Within DFT (r2SCAN), BaGeN2 (space group Cmce, No. 64) is found to have a root-mean-square displacement of barium atoms along a at 298 K of 0.100 angstrom, a root mean square displacement (RMSD) of Ba along the crystallographic b axis at 298 K of 0.095 angstrom, a u_rms,∥c(Ba, 298 K) of 0.086 angstrom, a root-mean-square displacement of germanium atoms along a at 298 K of 0.072 angstrom, a root mean square displacement (RMSD) of Ge along the crystallographic b axis at 298 K of 0.078 angstrom and a u_rms,∥c(Ge, 298 K) of 0.070 angstrom.
Within r²SCAN+rVV10, Ba3AlS4Br (space group Pnma, No. 62) (at a temperature of 300 K) is found to have a percentage ratio of third-order to harmonic forces under classical thermal sampling of 19, a four-phonon percentage of the total scattering rate of heat-carrying phonons of 9 and a percentage of κ_lat carried by phonon coherences of 22.
Within hybrid DFT (HSE06), Ni2NbBO6 (space group Pnma, No. 62) is found to have a high-frequency relative permittivity of 4.31, an optical refractive index of 2.08, a linear birefringence of 0.073, a below-bandgap Fresnel reflectance of 0.122 and an electronic contribution to the polarizability of 12.3 Å³ per formula unit.
Free holes in AgBiS2 (space group R-3m, No. 166) was studied in HSE06 with spin–orbit coupling, where its Seebeck coefficient at 600 K and a carrier concentration of 1e+18 cm⁻³ equals 658 uV/K, its Seebeck coefficient at 600 K and a carrier concentration of 1e+19 cm⁻³ equals 484 uV/K, its Seebeck coefficient at 600 K and a carrier concentration of 1e+20 cm⁻³ equals 292 uV/K and its Seebeck coefficient at 600 K and a carrier concentration of 1e+21 cm⁻³ equals 125 uV/K.
Ge2OF4 (space group Cc, No. 9) was studied in r²SCAN and r²SCAN+rVV10, where its max. polar LO freq. equals 969 cm^-1.
Ag2ReCl6 (space group R-3, No. 148) was studied in r²SCAN+rVV10, where its per-axis rms displacement of Ag atoms from equilibrium at 298 K equals 0.288 angstrom, its per-axis rms displacement of Re atoms from equilibrium at 298 K equals 0.126 angstrom and its per-axis rms displacement of Cl atoms from equilibrium at 298 K equals 0.160 angstrom.
Within DFT (r2SCAN), Cu3Au-type Pt3Zn is found to have a vibrational Helmholtz energy A_vib at 50 K of 22 meV per atom, a vibrational Helmholtz energy A_vib at 100 K of 16 meV per atom, a vibrational Helmholtz energy A_vib at 200 K of -9 meV per atom, a vibrational Helmholtz energy A_vib at 298 K of -46 meV per atom, a vibrational Helmholtz energy A_vib at 600 K of -203 meV per atom and a vibrational Helmholtz energy A_vib at 1000 K of -471 meV per atom.
Within r²SCAN and HSE06, Gd3ScO6 (space group Cmc21, No. 36) is found to have a largest longitudinal component of the piezoelectric stress tensor in any direction of 0.50 C/m², a maximum longitudinal piezoelectric strain constant of 4.3 pC/N, a maximum piezoelectric strain constant in shear of 8.8 pC/N, an unsigned hydrostatic piezo coefficient dh of 0.5 pC/N, a highest longitudinal piezoelectric coefficient g of 29.3 mV m/N and a (k_t²)_max of 0.8 %.
Ca3AlP3 (space group Pnma, No. 62) (at a temperature of 300 K) was studied in DFT (r2SCAN), where its median phonon group velocity (heat-carrying modes, κ_max direction) equals 2.1 km/s and its median lifetime of the phonons responsible for heat conduction along the easiest heat-flow direction equals 4.5 ps.
Electrons in Gd2S3-type Sc2O3 (space group Pnma) was studied in r²SCAN with spin–orbit coupling, where its Seebeck coefficient at 300 K and a carrier concentration of 1e+18 cm⁻³ equals -473 uV/K, its Seebeck coefficient at 300 K and a carrier concentration of 1e+19 cm⁻³ equals -278 uV/K, its Seebeck coefficient at 300 K and a carrier concentration of 1e+20 cm⁻³ equals -110 uV/K and its Seebeck coefficient at 300 K and a carrier concentration of 1e+21 cm⁻³ equals -28 uV/K.
CsIn7S9 (space group Pmmn, No. 59) was studied in r²SCAN+rVV10, where its root-mean-square displacement of cesium atoms along a at 298 K equals 0.150 angstrom, its root mean square displacement (RMSD) of Cs along the crystallographic b axis at 298 K equals 0.250 angstrom, its u_rms,∥c(Cs, 298 K) equals 0.144 angstrom, its root-mean-square displacement of indium atoms along a at 298 K equals 0.108 angstrom, its root mean square displacement (RMSD) of In along the crystallographic b axis at 298 K equals 0.138 angstrom and its u_rms,∥c(In, 298 K) equals 0.117 angstrom.
Within DFT (r2SCAN), KGaH2 (space group Cmcm, No. 63) (remark: without LO-TO splitting) is found to have a highest optical phonon frequency at Γ of 1650 cm^-1.
Ba7Al13 (space group P-3m1, No. 164) was studied in DFT (r2SCAN) (remark: In frozen waves, with the same functional and other k-points, the mode nearest to the one at 6i cm⁻¹ lies at 21i, so that frequency is doubtful), where its wavenumber shift per unit pressure of the highest-lying mode equals 10.0 cm-1/GPa, its Grueneisen coefficient of the highest-lying vibrational mode equals 1.26, its minimum mode Grüneisen parameter for frequencies at or above 50 cm-1 equals 0.8 and its volumetric elastic modulus equals 39 GPa.
Ta2O5 (space group C2/m, No. 12) (at a temperature of 600 K) was studied in DFT (r2SCAN), where its a-axis phonon thermal conductivity κph equals 3.4 W/(m·K), its κL along b equals 4.5 W/(m·K) and its lattice thermal conductivity along [001] equals 8.6 W/(m·K).
SrAlB3O7 (space group Cmme) was studied in DFT (r2SCAN) (remark: without LO-TO splitting), where its highest optical phonon frequency at Γ equals 1227 cm^-1.
SrYCuSe3 (space group Cmcm) was studied in HSE06 with spin–orbit coupling, where its a-axis Seebeck coefficient αa (undoped, T = 900 K) equals -489 uV/K, its thermoelectric power of the undoped crystal parallel to the b axis at 900 K equals -377 uV/K and its thermopower S (undoped, c direction, 900 K) equals 217 uV/K.
Ca2AlSbO6 (space group P21/c, No. 14) (at a temperature of 600 K) was studied in DFT (r2SCAN), where its median mean free path (MFP) of heat-conducting phonons equals 20 nm, its κ-weighted median phonon speed equals 4.2 km/s and its median relaxation time of heat-carrying phonons equals 3.9 ps.
Conduction electrons in Be2TeSe (space group P-4m2, No. 115) was studied in r²SCAN with spin–orbit coupling, where its Seebeck coefficient at 900 K and a carrier concentration of 1e+18 cm⁻³ equals -546 uV/K, its Seebeck coefficient at 900 K and a carrier concentration of 1e+19 cm⁻³ equals -352 uV/K and its Seebeck coefficient at 900 K and a carrier concentration of 1e+20 cm⁻³ equals -185 uV/K.
Within DFT (r2SCAN), Sr3MgGe2 (space group Ibam, No. 72) is found to have a per-axis rms displacement of Sr atoms from equilibrium at 298 K of 0.127 angstrom, a per-axis rms displacement of Mg atoms from equilibrium at 298 K of 0.117 angstrom and a per-axis rms displacement of Ge atoms from equilibrium at 298 K of 0.113 angstrom.
MoCr2Si6 (space group C222) was studied in DFT (r2SCAN), where its root-mean-square displacement of molybdenum atoms along a at 298 K equals 0.041 angstrom, its root mean square displacement (RMSD) of Mo along the crystallographic b axis at 298 K equals 0.044 angstrom, its u_rms,∥c(Mo, 298 K) equals 0.046 angstrom, its root-mean-square displacement of chromium atoms along a at 298 K equals 0.051 angstrom, its root mean square displacement (RMSD) of Cr along the crystallographic b axis at 298 K equals 0.049 angstrom and its u_rms,∥c(Cr, 298 K) equals 0.050 angstrom.
Within DFT (r2SCAN), Sr3SmRhO6 (space group R-3c) is found to have a high-frequency relative permittivity of 4.51, a lattice contribution to the static dielectric constant of 9.57, an optical refractive index of 2.12, a linear birefringence of 0.206, a below-bandgap Fresnel reflectance of 0.130 and an electronic contribution to the polarizability of 20.5 Å³ per formula unit.
Within r²SCAN+rVV10, WMoSeS3 (space group P3m1, No. 156) (remark: without LO-TO splitting) is found to have a highest optical phonon frequency at Γ of 467 cm^-1.
Within DFT (r2SCAN), NiPdSi2 (space group P21/m, No. 11) (at a temperature of 600 K) is found to have a median mean free path (MFP) of heat-conducting phonons of 17 nm, a κ-weighted median phonon speed of 3.1 km/s and a median relaxation time of heat-carrying phonons of 4.6 ps.
Within r²SCAN with spin–orbit coupling, RuAsP (space group Pmn21, No. 31) (remark: The undoped crystal's own electrons and holes change the coefficient by 10 μV/K or more up to 10¹⁹ per cm³ at 600 K and up to 10²⁰ at 900 K, and the second set's often at heavier doping and lower temperature too. Those values hang on the gap, and on giving electrons and holes the same relaxation time. r2SCAN usually makes a gap too narrow. HSE06 gives these bands a gap of 0.95 eV) is found to have a thermoelectric power of the undoped crystal at 300 K with density-of-states scattering of -71 uV/K, a thermoelectric power of the undoped crystal at 600 K with density-of-states scattering of -112 uV/K and a thermoelectric power of the undoped crystal at 900 K with density-of-states scattering of -131 uV/K.